| Formula | Symmetry | Case | Method | Remark | Result |
|---|---|---|---|---|---|
| bare W(110) slab | - | trichloro(propyl)silane adsorbed, simulation cell cross-section 1.13 nm² | transition-state theory on rev-vdW-DF2//r2SCAN+rVV10 | this method missed its lab check on desorption | Ea(molecular desorption, 250 °C) in the Arrhenius rate law 0.74 eV; base-10 logarithm of the rate constant for desorption of the intact molecule in s⁻¹ at 150 °C 8.8; base-10 logarithm of the rate constant for desorption of the intact molecule in s⁻¹ at 250 °C 10.5; base-10 logarithm of the rate constant for desorption of the intact molecule in s⁻¹ at 350 °C 11.6; base-10 logarithm of the rate constant for desorption of the intact molecule in s⁻¹ at 450 °C 12.4 |
| *Ta(CH3)3 → *Ta(CH3)2 + *CH3 on the Si-terminated (10-12) facet of TaSi2 | - | - | r2SCAN+rVV10//rev-vdW-DF2 | this method puts whole depositions too far uphill; the surface itself rearranges | energy of reaction with all species adsorbed separately -0.58 eV |
| wurtzite-phase Al0.67Sc0.33N(0001) layer between two aluminum (111) contacts held at the same potential | - | 8 cation planes thick, ordered alloy with zigzag chains of the rarer cation, fcc Al strained to fit the film, abrupt single-domain model, with 1/3 O added for each outermost cation at its top interface, at the top electrode | PBEsol on r2SCAN+rVV10 geometries | the same calculation in r2SCAN+rVV10 missed its lab check; an electrode reconstructed; includes any change in the interface's bonding | change in electron Schottky barrier height on polarization reversal (P away from minus toward the electrode) 0.98 eV |
| AlH2(N(CH3)2) on the Al/Rh-terminated RhAl(110) surface | - | - | rev-vdW-DF2 | this method missed its lab check on binding energies | adsorption Gibbs free energy ΔG_ads(T, p) at T = 200 °C and p = 10 Pa, harmonic approximation -1.99 eV; adsorption Gibbs free energy ΔG_ads(T, p) at T = 300 °C and p = 10 Pa, harmonic approximation -1.75 eV; adsorption Gibbs free energy ΔG_ads(T, p) at T = 400 °C and p = 10 Pa, harmonic approximation -1.51 eV |
| AlMe3 adsorbed on bare Ni(100) | - | coverage 1.04 per nm², reacted: split into AlCH3 (on Ni) and 2 × CH3 (on Ni), 2 Al-C bonds opened | vdW-DF2 | the same calculation in r2SCAN+rVV10 missed its lab check; counts from the monomer, though the vapour can be largely dimers; other products may be lower | reactive chemisorption energy, gas-phase reference (negative = exothermic) -0.88 eV |
| Si-I | - | complex of the vacancy and interstitial O, charge -1, spin 1/2, about C2v symmetry, nucleus: Si with 4 Si at 2.35 to 2.36 Å, 3.94 Å from the atom with the most spin, mean of 4 alike | HSE06 | the isotropic part lacks core polarization | eigenvalue of A(²⁹Si) closest to zero -13.7 MHz; median-magnitude eigenvalue of A(²⁹Si) -14.2 MHz; ²⁹Si principal hyperfine coupling constant of largest magnitude -20.4 MHz |
| V2N | P-31m | vacancy-assisted W migration, substituting for V, as a complex with a vacant V site | RPBE on r2SCAN geometries | not checked against measurements; a lower path may be missing; activation energies built on it missed their lab check | Em (3D) 3.32 eV; energy of the highest solute–vacancy exchange transition state above the lowest-energy solute–vacancy pair 2.91 eV |
| (122) twin boundary in the monoclinic phase of HfO2 | - | - | r2SCAN | not checked against measurements; the cut leaves faces that lie above the crystal's plain ones | work of separation 2.33 J/m^2 |